vdW-DF2 gives Ga5Al3P5As3 (Pm) a calculated largest energy gap near the Fermi level of 0.520 eV and a calculated energy gap between occupied and unoccupied states of 0.520 eV.
mBJ predicts that tetragonal Ta2RuNiSn2 (I-42d, #122) has a calculated largest energy gap near the Fermi level of 0.305 eV and a calculated energy gap between occupied and unoccupied states of 0.305 eV.
r2SCAN+rVV10 predicts that P incorporated on the N sublattice (PN) (next to 4 Al) in orthorhombic ScAl3N4 (Amm2, #38) (substituted fraction x = 1/32) has a calculated largest energy gap near the Fermi level of 2.761 eV and a calculated energy gap between occupied and unoccupied states of 2.761 eV.
HSE gives Pb incorporated on the Mn sublattice (PbMn) in cubic YMn3Al4O12 (Im-3, #204) (substituted fraction x = 1/6) (remark: not the ground state; doubtful) a calculated largest energy gap near the Fermi level of 1.496 eV, a calculated energy gap between occupied and unoccupied states of 1.169 eV and a total magnetic moment per cell of 19 μ_B.